When the reaction O-H* + HfCl4 → O-HfCl3* + HCl at a full inhibitor layer of CF3C2H4SH (bound by CF3C2H4SH + OH* → C3H4SF3* + H2O; 3.3 per nm²), less one molecule per cell, on amorphous HfO2 with 6.7 OH per nm² (1.19 nm² cell, gas at 10 Pa) is calculated with transition-state theory on optB88-vdW//r2SCAN+rVV10 (remark: not checked against measurements; one patch of a glass that a learned potential made; with estimated vibrations), the log10 of the net rate per site in s⁻¹ at 150 °C, ignoring competing reactions is 3.6, the log10 of the net rate per site in s⁻¹ at 250 °C, ignoring competing reactions is 4.1 and the log10 of the net rate per site in s⁻¹ at 350 °C, ignoring competing reactions is 4.1.